First-principles data

RPBE predicts that TmMn$_{6}$Ga$_{2}$Sn$_{4}$ in P6/mmm (remark: on (0001)) has an electrochemical double layer capacitance per unit area at the RPBE level of 16.1 μF/cm² and a PZC (RPBE) of -0.30 V.
RPBE gives In$_{3}$Te in Imma (remark: on (110)) an electrochemical double layer capacitance per unit area at the RPBE level of 14.6 μF/cm² and a PZC (RPBE) of -1.04 V.
RPBE predicts that PtAg$_{2}$Se in Cmcm (remark: on (010)) has an electrochemical double layer capacitance per unit area at the RPBE level of 9.4 μF/cm² and a PZC (RPBE) of -0.42 V.
RPBE predicts that In$_{5}$Bi$_{2}$Te in Cm (remark: on (001)) has an electrochemical double layer capacitance per unit area at the RPBE level of 16.7 μF/cm² and a PZC (RPBE) of -0.89 V.
RPBE predicts that ZnSnBiSb in R3m (remark: on (0001)) has an electrochemical double layer capacitance per unit area at the RPBE level of 14.1 μF/cm² and a PZC (RPBE) of -0.72 V.
RPBE predicts that BaRu4Sn6 in I-42m (remark: on (211)) has an electrochemical double layer capacitance per unit area at the RPBE level of 17.1 μF/cm² and a PZC (RPBE) of -1.23 V.
RPBE predicts that CuGePTe in R3m (remark: on (01−12)) has an electrochemical double layer capacitance per unit area at the RPBE level of 13.4 μF/cm² and a PZC (RPBE) of 0.27 V.
RPBE gives PtCd$_{2}$In in P6$_{3}$/mmc (remark: on (10−12)) an electrochemical double layer capacitance per unit area at the RPBE level of 18.4 μF/cm² and a PZC (RPBE) of -0.86 V.
RPBE predicts that NiAs-type PtSn (remark: on (10−10)) has an electrochemical double layer capacitance per unit area at the RPBE level of 18.8 μF/cm² and a PZC (RPBE) of -0.46 V.
RPBE gives mitrofanovite Pt$_{3}$Te$_{4}$ (remark: on (0001)) an electrochemical double layer capacitance per unit area at the RPBE level of 14.0 μF/cm² and a PZC (RPBE) of -0.35 V.
RPBE predicts that Fe5Co6Al in Immm (remark: on (001)) has an electrochemical double layer capacitance per unit area at the RPBE level of 19.5 μF/cm² and a PZC (RPBE) of -0.16 V.
RPBE predicts that InSn$_{4}$Bi in C2/m (remark: on (112)) has an electrochemical double layer capacitance per unit area at the RPBE level of 15.9 μF/cm² and a PZC (RPBE) of -0.92 V.
RPBE gives Pd$_{13}$B$_{2}$ in P-1 (remark: on (012)) an electrochemical double layer capacitance per unit area at the RPBE level of 16.4 μF/cm² and a PZC (RPBE) of 0.07 V.
RPBE predicts that Pd4ZnSi in Pnma (remark: on (114)) has an electrochemical double layer capacitance per unit area at the RPBE level of 15.9 μF/cm² and a PZC (RPBE) of -0.07 V.
RPBE gives BiIn2Te3 in Immm (remark: on (001)) an electrochemical double layer capacitance per unit area at the RPBE level of 16.1 μF/cm² and a PZC (RPBE) of -0.52 V.
RPBE predicts that Bi$_{4}$As$_{3}$Te in Pm (remark: on (001)) has an electrochemical double layer capacitance per unit area at the RPBE level of 16.0 μF/cm² and a PZC (RPBE) of -0.83 V.